EAM (force field) predicts that the (110) facet of MoPt4 in I4/mmm (film thickness 7.7 Å) has a surface energy γ of 2.22 J/m2.

PBEsol gives the (100) facet of ordered Ge2.5Si1.5C in Imm2 (film thickness 3.6 Å) a surface energy γ of 0.96 J/m2.